First-principles data

the gas-phase dissociation Sn(hmds)(OH)⁻ → Sn(hmds)⁻ + OH, hmds: bis(trimethylsilyl)amido by ωB97M-V//ωB97X-D3(BJ) (remark: not checked against measurements) → dissociation energy at 0 K 3.82 eV